Calculated properties

Within r2SCAN, a B19 IrMo(001) slab (slab thickness = 9.6 Å) is found to have an average nearest-neighbor distance of 2.691 Å, a distance between the top and bottom atomic planes of the slab of 7.789 Å and a minimum nearest-neighbour distance of 2.674 Å.
A substitutional oxygen impurity at the nitrogen site (O_N) (next to 3 Hf and 3 Zr) in TiZrHfN₃ (P3m1, #156) (1 of 12 replaced) was studied in PBEsol, where its D(E) averaged from about 0.4 eV below to about 0.4 eV above E_F equals 0.355 states/eV per atom.
a rhodium trifluoride(112̄0) slab (R3̄c, #167) (slab thickness = 9.8 Å) was studied in PET-MAD-S 1.6 (machine-learned potential), where its specific surface energy equals 1.38 J/m2.
Within PBEsol, C substituting for N in rock-salt TiN (Fm-3m) (1 in 16) is found to have an a-axis lattice constant of 4.209 Å, a mean dopant–neighbour distance over the 6 closest atoms of 2.091 Å and a change in cell volume per atom of 0.364 %.